HSE06 run on Lu4ZrAg5 (P4/mmm) finished: volume = 22.3 Å³/atom
HSE06 run on CeNi (Cmcm), uniaxial strain ε = +1% along [010] finished: density of states within about 0.2 eV of the Fermi level = 0.726 states/eV per atom, mean Fermi velocity = 2.898 10⁵ m/s
HSE06 run on ordered W0.75Mo0.25O3 (I4mm), at 6 GPa finished: calculated band gap = 1.50 eV
r2SCAN run on Ge5Se7 (C2/m), uniaxial strain ε = +1% along [100] finished: lattice constant a = 13.00 Å, lattice constant b = 3.714 Å, lattice constant c = 12.40 Å, density = 5.186 g/cm³, mean distance to the nearest neighbour = 2.557 Å, shortest distance from Ge to its first shell of neighbours = 2.518 Å
MACE-MPA-0 (machine-learned potential) run on ZnGe2O5 (C2/c) finished: volume = 11.8 Å³/atom
OFR2 run on TiVCr (Imma) finished: density of states within about 0.2 eV of the Fermi level = 0.970 states/eV per atom
PBEsol run on LaLuAsBi (R3m) finished: density of states within about 0.2 eV of the Fermi level = 0.188 states/eV per atom, mean Fermi velocity = 5.867 10⁵ m/s
PBEsol run on PdCu2Cd2 (R-3m) finished: volume = 15.2 Å³/atom